First-principles data

Experiment gives Fe (Im-3m) a Young's modulus of 206 GPa (commercially pure), a C12 of 140 GPa (α, 298 K) and a C44 of 116 GPa (α (ferrite), single crystal). Within PBE, ferrite (Fe) (remark: doubtful) is found to have a modulus of elasticity (Hill average) of 221.2 GPa, an elastic stiffness constant C12 of 145.5 GPa and an elastic stiffness constant C44 of 99.74 GPa. MnSi2 (I4/mmm) was studied in LDA, where its modulus of elasticity (Hill average) equals 333.2 GPa, its νH equals 0.234, its polycrystalline longitudinal elastic wave velocity vl equals 8.423 km/s, its shear sound speed (polycrystalline) equals 4.965 km/s and its Debye temperature ΘD from the average sound velocity equals 731.5 K. Within PBEsol, O1 Pb1 (P42/mmc) is found to have a modulus of elasticity (Hill average) of 35.12 GPa, a νH of 0.407, a polycrystalline longitudinal elastic wave velocity vl of 2.911 km/s, a shear sound speed (polycrystalline) of 1.151 km/s and a Debye temperature ΘD from the average sound velocity of 143.8 K. Within PBE, Ba1 O1 Pb1 S1 (R3m) (remark: doubtful: the cell is unstable against strain in DFT) is found to have a modulus of elasticity (Hill average) of 35.53 GPa, a νH of 0.378, a polycrystalline longitudinal elastic wave velocity vl of 3.201 km/s, a shear sound speed (polycrystalline) of 1.419 km/s and a Debye temperature ΘD from the average sound velocity of 162.1 K.